First-principles data

According to DFT (PBEsol), Mg substituting for Zn in Sr3ZnN [R-3m] (1 in 7) has a density of states N(E) averaged over approximately EF ± 0.4 eV of 0.762 states/eV per atom.
According to DFT (r2SCAN), Mo6SnSe8 Chevrel phase has a density of states N(E) averaged over approximately EF ± 0.4 eV of 0.431 states/eV per atom.
According to r²SCAN+D3(BJ), orthorhombic HfNb3C4 [#65] has a density of states N(E) averaged over approximately EF ± 0.4 eV of 0.319 states/eV per atom.
According to DFT (PBEsol), Ge on the As site (Ge(As)) in tetragonal Ni5SiAs [#123] (1-in-4 replacement) has a density of states N(E) averaged over approximately EF ± 0.4 eV of 0.472 states/eV per atom.
According to DFT (PBEsol), Al substituting for Mg in Ca5Mg [P-6m2] (1 in 4) has a density of states N(E) averaged over approximately EF ± 0.4 eV of 1.195 states/eV per atom.
According to TM, a neutral Cu-on-Pd antisite in PdCuAl2 [P4/mmm] (32-atom cell) has a density of states N(E) averaged over approximately EF ± 0.4 eV of 0.209 states/eV per atom.
At the DFT (PBEsol) level, As on the P site (As(P)) in tetragonal LaTiPO [#129] (1-in-8 replacement) shows a density of states N(E) averaged over approximately EF ± 0.4 eV of 0.512 states/eV per atom.
According to HISS, tetragonal Ba2In5Ga3 [#115] has a density of states N(E) averaged over approximately EF ± 0.4 eV of 0.222 states/eV per atom.
According to BEEF-vdW, Au on the Zn site (Au(Zn)) (site 3 of 3) in tetragonal Sr2Pd3CuZn4 [#115] (dopant: Au, 25%) has a density of states N(E) averaged over approximately EF ± 0.4 eV of 0.354 states/eV per atom.
At the HSE12s level, a neutral Sr vacancy (V(Sr)) in tetragonal SrZn2AlSi [#107] (25-atom supercell) shows a density of states N(E) averaged over approximately EF ± 0.4 eV of 0.247 states/eV per atom.
At the DFT (r2SCAN) level, Li on the Cu site (Li(Cu)) in hexagonal TiCu3 [#194] (1-in-18 replacement) shows a density of states N(E) averaged over approximately EF ± 0.4 eV of 0.826 states/eV per atom.
At the DFT (PBEsol) level, Er substituting for Sn in Sn1 Ti2 [P6_3/mmc] (25% Er-doped) (remark: doubtful: the average over energy may be far from the value at the Fermi level itself, and can even change the other way) shows a density of states N(E) averaged over approximately EF ± 0.4 eV of 1.437 states/eV per atom.
At the DFT (PBEsol) level, trigonal IrRhCoCu [#156] shows a density of states N(E) averaged over approximately EF ± 0.4 eV of 1.029 states/eV per atom, a spin polarization near EF of 5.45 % and a largest single-site spin moment (m_max) of 1.845 μ_B.
According to HSE06+D3(BJ), trigonal VSn3S4Te4 [#156] has a density of states N(E) averaged over approximately EF ± 0.4 eV of 0.223 states/eV per atom, a spin polarization near EF of 18.50 % and a largest single-site spin moment (m_max) of 1.925 μ_B.
At the r²SCAN+SOC level, tetragonal MoPd12Au3 [#123] shows a density of states N(E) averaged over approximately EF ± 0.4 eV of 1.022 states/eV per atom.
At the optB88-vdW level, Ta on the W site (Ta(W)) (next to 6 S) in triclinic W3VS7Te [#1] (1-in-6 replacement) shows a density of states N(E) averaged over approximately EF ± 0.4 eV of 0.413 states/eV per atom.
At the DFT-LDA level, a neutral Nb-on-Al antisite (next to 8 Al, 2 Mo, 1 Nb and 1 Ti) in TiNbMo2Al12 [I4/mmm] (32-atom cell) shows a density of states N(E) averaged over approximately EF ± 0.4 eV of 0.425 states/eV per atom.
At the mBEEF level, Pt on the Ag site (Pt(Ag)) in tetragonal Au2Ag [#139] (1-in-9 replacement) (remark: doubtful) shows a density of states N(E) averaged over approximately EF ± 0.4 eV of 0.242 states/eV per atom.
According to DFT (r2SCAN), In on the Mg site (In(Mg)) (site 1 of 3) in monoclinic Mg5YAg6 [#10] (dopant: In, 10%) has a density of states N(E) averaged over approximately EF ± 0.4 eV of 0.317 states/eV per atom.
At the DFT (r2SCAN) level, In substituting for Sn in PtAu2Sn3 [R-3c] (1 in 12) shows a density of states N(E) averaged over approximately EF ± 0.4 eV of 0.362 states/eV per atom.
At the r²SCAN+rVV10 level, As on the Se site (As(Se)) (site 6 of 6) in trigonal TiMo2Se6 [#156] (1-in-24 replacement) shows a density of states N(E) averaged over approximately EF ± 0.4 eV of 0.295 states/eV per atom.
At the DFT (r2SCAN) level, neutral B in an interstitial position (B(i)) in laitakarite (Bi4Se2S) (28-atom supercell) shows a density of states N(E) averaged over approximately EF ± 0.4 eV of 0.270 states/eV per atom.
At the HISS level, rhombohedral Sr3MgAl8 [#160] (remark: doubtful) shows a density of states N(E) averaged over approximately EF ± 0.4 eV of 0.454 states/eV per atom.
According to DFT (r2SCAN), a neutral Hf vacancy (site 1 of 2) in Hf2Pt3Pd3 [P63/mmc] (32-atom cell) has a density of states N(E) averaged over approximately EF ± 0.4 eV of 0.468 states/eV per atom.